Simulation summary

Formula	Case	Method	Remark	Result
otherwise clean Si(111)-2×2 with adatoms	reaction H* + H* → H2(g) (recombinative desorption) at an adatom and the nearest rest atom (Si-H and Ge-H), 1.54 nm² cell	HSE06-D3(BJ)//r2SCAN+rVV10	r2SCAN+rVV10 missed its lab check on barriers	activation barrier 2.14 eV; reverse barrier (from the adsorbed products) 0.86 eV
single Al atom on freestanding pristine monolayer MoSe$_{2}$ in the 1H phase	-	HSE06+rVV10 on r2SCAN+rVV10 geometries	the same calculation in r2SCAN+rVV10 missed its lab check	binding energy (at its deepest site, against the free atom, positive if bound) 1.48 eV; energy relative to the free atom (at the transition state for passing through) 0.27 eV